{"compound": "Cu2La2SrBaS6", "space_group": "#38", "method": "DFT (r2SCAN)", "remark": "doubtful: the cell and its end members may not have kept one structure", "ΔH_mix relative to BaLaCuS3 (Cmcm) and SrLaCuS3 (Cmcm) [meV per atom]": 3.944}